First-principles data

According to PBEsol, SrPbF6 [R-3] has a calculated least direct gap of 3.03 eV.